Simulation summary

Within PBEsol on r²SCAN+rVV10 geometries, a wurtzite AlN(0001) film sandwiched between Ti-terminated TiN(111) electrodes under short-circuit conditions (8 cation planes thick, rock-salt TiN strained to fit the film, abrupt single-domain model, with 1/3 N added for each outermost cation at its top interface, polarized away from the top interface) (remark: not checked against measurements; includes any change in the interface's reconstruction) is found to have an energy change from the stoichiometric interface (relative to N2 at 0 K, uncorrected) of 0.75 eV per N added. a shorted capacitor of wurtzite AlN (0001) between Pt(111) electrodes (8 cation planes thick, fcc Pt strained to fit the film, abrupt single-domain model, with 1/3 N added for each outermost cation at its top interface, polarized away from the top interface) was studied in r²SCAN+rVV10 (remark: not checked against measurements; an electrode reconstructed; an electrode reconstructed in the reference capacitor; includes any change in the interface's reconstruction), where its energy change from the stoichiometric interface (relative to N2 at 0 K, uncorrected) equals 1.12 eV per N added.